First-principles data

crystal & system & functional & remark & result \\
\hline
amorphous SiO2 with 4.1 OH per nm² & reaction [C7H17NO2Si]H* + HfCl4 → [C7H17NO2Si]HfCl3* + HCl at a full inhibitor layer of (3-aminopropyl)triethoxysilane (bound by APTES + H* → SiC7H18NO2* + C2H6O; 1.4 per nm²), less one molecule per cell,, 1.45 nm² cell, gas at 10 Pa & transition-state theory on ωB97M-V//r²SCAN+rVV10 & not checked against measurements; no saddle was found; one patch of a glass that a learned potential made; the products lie above the transition state; the slab has a lower form; with estimated vibrations & log10 of the net rate per site in s⁻¹, ignoring competing reactions (150 °C) -14.9; log10 of the net rate per site in s⁻¹, ignoring competing reactions (250 °C) -9.6; log10 of the net rate per site in s⁻¹, ignoring competing reactions (350 °C) -6.0 \\
a-HfO₂ slab with 6.7 surface OH per nm² & reaction APTES → Si(OEt)2(C3H8N)* + OEt* (with further changes of bonds; APTES = (3-aminopropyl)triethoxysilane), supercell area 1.19 nm², p_gas = 10 Pa & transition-state theory on rev-vdW-DF2//r²SCAN+rVV10 & this method missed its lab check on sticking probabilities; a lower path may exist; one patch of a glass that a learned potential made; other bonds change too; the product can fall back, so it assumes a further step that takes 1 s & log10 of the net rate per site in s⁻¹, ignoring competing reactions (150 °C) 0.3; log10 of the net rate per site in s⁻¹, ignoring competing reactions (250 °C) 1.2; log10 of the net rate per site in s⁻¹, ignoring competing reactions (350 °C) -0.7; log10 of the net rate per site in s⁻¹, ignoring competing reactions (450 °C) -2.9 \\
bare Ru(0001) slab & reaction Ti(NMe2)4 → C8H23N4Ti* + H* (by C-H scission; Ti(NMe2)4 = tetrakis(dimethylamido)titanium) at a full inhibitor layer of aniline (bound by aniline → C6H6N* + ½ H2; 1.9 per nm²), less one molecule per cell,, supercell area 1.57 nm², p_gas = 10 Pa & transition-state theory on r²SCAN+rVV10 & not checked against measurements; with estimated vibrations & log10 of the net rate per site in s⁻¹, ignoring competing reactions (150 °C) 4.2; log10 of the net rate per site in s⁻¹, ignoring competing reactions (250 °C) 4.2; log10 of the net rate per site in s⁻¹, ignoring competing reactions (350 °C) 4.1 \\
bare W(110) & reaction Al(iBu)3 → Al(iBu)2* + iBu* (Al(iBu)3 = triisobutylaluminium), 1.48 nm² cell, gas at 10 Pa & transition-state theory on rev-vdW-DF2//r²SCAN+rVV10 & this method missed its lab check on sticking probabilities & log10 of the net rate per site in s⁻¹, ignoring competing reactions (150 °C) 4.3; log10 of the net rate per site in s⁻¹, ignoring competing reactions (250 °C) 4.2; log10 of the net rate per site in s⁻¹, ignoring competing reactions (350 °C) 4.2; log10 of the net rate per site in s⁻¹, ignoring competing reactions (450 °C) 4.1 \\
bare Mo(110) & reaction Mo(CO)6 → Mo(CO)5* + CO* at a full inhibitor layer of butanal (bound by butanal → C4H7O* + ½ H2; 5.9 per nm²), 1.54 nm² cell, gas at 10 Pa & transition-state theory on rev-vdW-DF2//r²SCAN+rVV10 & not checked against measurements; from a constrained structure, not a true saddle; the final products' energy is unknown; with estimated vibrations & log10 of the net rate per site in s⁻¹, ignoring competing reactions (150 °C) -58.4; log10 of the net rate per site in s⁻¹, ignoring competing reactions (250 °C) -47.9; log10 of the net rate per site in s⁻¹, ignoring competing reactions (350 °C) -40.8 \\
a-Si₃N₄ surface bearing 4.3 NH₂ groups and 4.3 NH groups per nm² & reaction [C4H7O2]* + Hf(NMe2)4 → NMe2* + [C4H7O2]Hf(NMe2)3 (Hf(NMe2)4 = tetrakis(dimethylamido)hafnium) at a full inhibitor layer of butanoic acid (bound by nPrCOOH + NH2* → C4H7O2* + NH3; 4.3 per nm²), supercell area 1.16 nm², p_gas = 10 Pa & transition-state theory on HSE06-D3(BJ)//r²SCAN+rVV10 & not checked against measurements; from a constrained structure, not a true saddle; its edge-sharing tetrahedra may be unusually reactive; one patch of a glass that a learned potential made; the final products' energy is unknown; the slab has a lower form; with estimated vibrations & log10 of the net rate per site in s⁻¹, ignoring competing reactions (150 °C) -59.0; log10 of the net rate per site in s⁻¹, ignoring competing reactions (250 °C) -49.0; log10 of the net rate per site in s⁻¹, ignoring competing reactions (350 °C) -42.2 \\
bare TiN(100) & reaction BuCN → C5H8N* + H* (by C-H scission, on the surface's metal atoms; BuCN = pentanenitrile), 1.16 nm² cell, gas at 10 Pa & transition-state theory on optB88-vdW//r²SCAN+rVV10 & r2SCAN+rVV10 missed its lab check on sticking probabilities; assumes that the H is carried off & log10 of the net rate per site in s⁻¹, ignoring competing reactions (150 °C) -4.1; log10 of the net rate per site in s⁻¹, ignoring competing reactions (250 °C) -3.5; log10 of the net rate per site in s⁻¹, ignoring competing reactions (350 °C) -3.0; log10 of the net rate per site in s⁻¹, ignoring competing reactions (450 °C) -2.7 \\
bare Cu(111) slab & reaction RuO4 → RuO3* + O*, supercell area 0.88 nm², p_gas = 10 Pa & transition-state theory on r²SCAN+rVV10 & this method missed its lab check on sticking probabilities; a higher saddle may lie on the way; the product can fall back, so it assumes a further step that takes 1 s & log10 of the net rate per site in s⁻¹, ignoring competing reactions (150 °C) -3.0; log10 of the net rate per site in s⁻¹, ignoring competing reactions (250 °C) -2.3; log10 of the net rate per site in s⁻¹, ignoring competing reactions (350 °C) -1.9; log10 of the net rate per site in s⁻¹, ignoring competing reactions (450 °C) -1.5 \\